Calculated properties

HfTaNbSe6 (space group P3m1)
functional: r²SCAN+rVV10
calculated band-gap energy: 0.00 eV

CoNiGeSi (space group P21)
functional: PBE
d_min(Ge–first shell): 2.394 Å
maximum first-shell bond length around germanium: 2.879 Å

calcium titanium manganese oxide Ca2Ti2MnO8 (space group C2/m)
functional: PBEsol
largest atomic spin magnetic moment: 2.390 μB

Pb2KAsF2 (space group P-6m2), under 2 GPa pressure
functional: r²SCAN
calculated band-gap energy: 0.45 eV